r²SCAN predicts that NbTi2ZrN4 (space group No. 10) has a number of 4d electrons per zirconium atom in filled states of 2.5, an occupied Zr 4d band center relative to the Fermi level of -4.59 eV, a number of 3d electrons per titanium atom in filled states of 2.4, an occupied Ti 3d band center relative to the Fermi level of -4.07 eV, a number of 4d electrons per niobium atom in filled states of 3.5 and an occupied Nb 4d band center relative to the Fermi level of -4.01 eV. r²SCAN predicts that Fe2HfIn (space group Pmma) has a ħω_p of 2.71 eV, an rms band velocity at the Fermi level of 3.00 ×10⁵ m/s, a product of resistivity and mean free path of 22.0 ×10⁻¹⁶ Ω m², a minimum plasma energy ħω_p of 1.20 eV, a Drude plasma energy (maximum over directions) of 3.33 eV and an electrical resistivity times electron mean free path (ρ·λ) for transport along the best axis of 15.2 ×10⁻¹⁶ Ω m². r²SCAN+rVV10 predicts that Zn2Sr2Sb3 (space group No. 12) has a C44 of 35.2 GPa, a C55 of 29.1 GPa, a C66 of 20.6 GPa, a C15 of -7.2 GPa, a C25 of 3.4 GPa and a C35 of -4.8 GPa. r²SCAN predicts that CaSbO2Cl (space group No. 63) has an effective mass of electrons along the crystallographic c axis of 0.58 m₀, an electron effective mass along a of 0.91 m₀ and a conduction-band effective mass along b of 1.2 m₀.